Simulation summary

Q: What does DFT-HSE06 give for NbIrPb in F-43m?
A: The formation energy per atom is -0.35 eV/atom.

Q: What does MS1 give for Sr3Bi2 in R-3 (remark: doubtful: it includes the strain energy of another functional's geometry)?
A: The formation energy per atom is -0.95 eV/atom.

Task: estimate the PET-OMAD-S (machine-learned potential) result for tetragonal Zr3Pd5 intermetallic in P4/mmm, no. 123.
Answer: formation energy per atom -0.75 eV/atom

Task: estimate the WC result for Cs2Mg2Zn6As3P3 in C2 (C2 order with 73% unlike pairs) (remark: doubtful: it includes the strain energy of another functional's geometry).
Answer: formation energy per atom -0.38 eV/atom

Q: What does PET-OMAD-S (machine-learned potential) give for hexagonal Cu6Sn2BiSb (copper tin bismuth antimonide) in P-6m2, no. 187?
A: The formation energy per atom is 0.16 eV/atom.

Task: estimate the rVV10 result for Zr4SSe6Te in P3m1.
Answer: formation energy per atom -1.30 eV/atom

Task: estimate the DFT-PBEsol result for tetragonal Na3TaSe4 (sodium tantalum selenide) in I-42m, no. 121.
Answer: formation energy per atom -0.88 eV/atom

Q: What does SevenNet-0 (machine-learned potential) give for trigonal Ni7PtSn8 intermetallic in P-3m1, no. 164?
A: The formation energy per atom is -0.30 eV/atom.

Q: What does DFT-r2SCAN give for cubic Rh7Li intermetallic in Fm-3m, no. 225?
A: The formation energy per atom is -0.06 eV/atom.

Task: estimate the optB88-vdW result for monoclinic NbHf2Te3SSe2 in Cm, no. 8.
Answer: formation energy per atom -1.03 eV/atom

Task: estimate the DFT-PBEsol result for trigonal Rb2MoF6 (rubidium molybdenum fluoride) in P-3m1, no. 164.
Answer: formation energy per atom -2.70 eV/atom

Task: estimate the DFT-PBEsol result for hexagonal LuCuO2 (lutetium copper oxide) in P63/mmc, no. 194.
Answer: formation energy per atom -2.40 eV/atom

Q: What does DFT-HSE06 give for La5Sn4 in C2/m (remark: doubtful: it includes the strain energy of another functional's geometry)?
A: The formation energy per atom is -0.89 eV/atom.

Q: What does vdW-DF2 give for orthorhombic TiMo2TaTe8 (titanium molybdenum tantalum telluride) in Pmm2, no. 25 (remark: doubtful: it includes the strain energy of another functional's geometry)?
A: The formation energy per atom is -0.08 eV/atom.

Task: estimate the mBEEF result for monoclinic TaNbAs2P2 in Pm, no. 6 (remark: doubtful: it includes the strain energy of another functional's geometry).
Answer: formation energy per atom -0.59 eV/atom

Q: What does BEEF-vdW give for tetragonal AuLi4 intermetallic in I4/m, no. 87?
A: The formation energy per atom is -0.33 eV/atom.

Q: What does PET-OMat-S (machine-learned potential) give for orthorhombic Zr3Ti2Si3 (zirconium titanium silicide) in Cmcm, no. 63?
A: The formation energy per atom is -0.77 eV/atom.

Q: What does vdW-DF3-opt1 give for rhombohedral SnGeSeTe in R3m, no. 160 (remark: doubtful: it includes the strain energy of another functional's geometry)?
A: The formation energy per atom is -0.26 eV/atom.

Q: What does TPSS give for trigonal dizirconium carbide in P-3m1, no. 164 (remark: doubtful: it includes the strain energy of another functional's geometry)?
A: The formation energy per atom is -0.71 eV/atom.

Q: What does MS0 give for hexagonal YNi2Sb (yttrium nickel antimonide) in P63/mmc, no. 194?
A: The formation energy per atom is -0.63 eV/atom.

Task: estimate the GAM result for tetragonal SrLaCu2Ge12 (strontium lanthanum copper germanide) in I4/mmm, no. 139 (remark: doubtful: it includes the strain energy of another functional's geometry).
Answer: formation energy per atom 0.14 eV/atom

Task: estimate the r²SCAN+rVV10 result for trigonal Hf3PtS6Se2 in P3m1, no. 156.
Answer: formation energy per atom -1.48 eV/atom

Q: What does DFT-PBEsol give for YPtSiGe in Cm?
A: The formation energy per atom is -0.95 eV/atom.

Task: estimate the DFT-r2SCAN result for CdZn3SnO6 in R3m.
Answer: formation energy per atom -1.51 eV/atom

Task: estimate the optPBE-vdW result for rhombohedral Mg2In3GaO8 (magnesium indium gallium oxide) in R-3m, no. 166 (remark: doubtful: it includes the strain energy of another functional's geometry).
Answer: formation energy per atom -2.11 eV/atom

Task: estimate the DFT (LDA) result for YAu3Si2 in P6/mmm.
Answer: formation energy per atom -0.31 eV/atom

Q: What does PET-OMat-S (machine-learned potential) give for tetragonal AgCu8 intermetallic in I4/mmm, no. 139?
A: The formation energy per atom is 0.04 eV/atom.

Q: What does r²SCAN+rVV10 give for trigonal GeSb4S7 in P-3m1, no. 164?
A: The formation energy per atom is -0.29 eV/atom.

Q: What does DFT-HSE06 give for cubic CsAsCl6 in F-43m, no. 216?
A: The formation energy per atom is -0.96 eV/atom.

Task: estimate the SevenNet-0 (machine-learned potential) result for cubic Sr6TaS8 (strontium tantalum sulfide) in Fm-3m, no. 225.
Answer: formation energy per atom -1.86 eV/atom

Task: estimate the rVV10 result for monoclinic CI2OS in P21/c, no. 14.
Answer: formation energy per atom -0.45 eV/atom

Q: What does SevenNet-l3i5 (machine-learned potential) give for cubic Rb2TlRuF6 (rubidium thallium ruthenium fluoride) in Fm-3m, no. 225?
A: The formation energy per atom is -2.18 eV/atom.